DFT results

crystal  symmetry  functional  calculated least direct gap [eV]  calculated band gap with spin-orbit coupling [eV]
RbNaPaBr6  P-31c  r²SCAN+rVV10  1.27  1.02